Crystal & Symmetry & Method & Remark & Enthalpy of formation [eV atom⁻¹] \\
\hline
cubic Ru$_{2}$Ta & Fd$\bar{3}$m, #227 & r2SCAN & doubtful: it includes the strain energy of another functional's geometry & -0.06 \\
monoclinic Al$_{5}$GaP$_{5}$As & Cm, #8 & PET-OMat-S (machine-learned potential) & - & -0.57 \\
trigonal CdSiAsCl & P3m1, #156 & rev-vdW-DF2 & - & -0.01 \\
orthorhombic Ta$_{2}$AsP & Imm2, #44 & PBE & - & -0.74 \\